Computed values

Calculations on a neutral La vacancy in LaPdIn in P31m (27-atom cell) with DFT (r2SCAN) yield a N(E) within ~0.4 eV of EF of 0.669 states/eV per atom.
Calculations on Al1 Ca1 Pt2 Si1 in P4/nmm with SOGGA yield a N(E) within ~0.4 eV of EF of 0.541 states/eV per atom.
With rev-vdW-DF2, we obtain for D022 TaAl3 in I4/mmm a N(E) within ~0.4 eV of EF of 0.183 states/eV per atom.
With DFT (r2SCAN), we obtain for Ba4 Mo2 O7 S1 in C2/m a N(E) within ~0.4 eV of EF of 0.391 states/eV per atom and a Ba2MoO4–Ba2MoS4 mixing energy (I4/mmm endmembers as reference) of 131.6 meV atom⁻¹.
Calculations on a Pb-for-Al substitution (PbAl) (site 2 of 3) in Ag1 Al4 Au3 La2 in C222 (1-in-12 replacement) with optB86b-vdW yield a N(E) within ~0.4 eV of EF of 0.536 states/eV per atom.
Calculations on a Ga-for-Zn substitution (GaZn) (site 3 of 3) in Pd1 Sr4 Zn3 in Pmm2 (1-in-12 replacement) with DFT (PBEsol) yield a N(E) within ~0.4 eV of EF of 0.685 states/eV per atom.
Calculations on ScAu2AgGa2 in P-3m1 with r²SCAN+SOC yield a N(E) within ~0.4 eV of EF of 0.425 states/eV per atom.
Calculations on Co1 Ir3 in C2/m with DFT (r2SCAN) yield a N(E) within ~0.4 eV of EF of 0.959 states/eV per atom, a spin polarisation near the Fermi level of -17.28 % and a largest on-site spin moment of 1.867 Bohr magnetons.
With hybrid DFT (HSE06), we obtain for a Sr-for-Ir substitution (SrIr) in rutile-type iridium(IV) oxide (1-in-8 replacement) a N(E) within ~0.4 eV of EF of 0.362 states/eV per atom.
Calculations on a neutral Zn vacancy in Ti2Rh9Zn in P4/mmm (48-atom cell) with HISS yield a N(E) within ~0.4 eV of EF of 0.553 states/eV per atom.
With DFT (r2SCAN), we obtain for C2 Mn4 Pt1 V1 in Immm a N(E) within ~0.4 eV of EF of 0.975 states/eV per atom, a G_VRH of 159.0 GPa, a Hill Young's modulus EH of 407.6 GPa, a ν_VRH of 0.282, a longitudinal wave speed cL in a polycrystal of 7.183 km s⁻¹ and a polycrystalline shear wave velocity of 3.957 km s⁻¹.
Calculations on a neutral Ga vacancy defect (VGa) in Cu1 Ga1 Pt2 in P4/mmm (32-atom supercell) with DFT (r2SCAN) yield a N(E) within ~0.4 eV of EF of 0.329 states/eV per atom.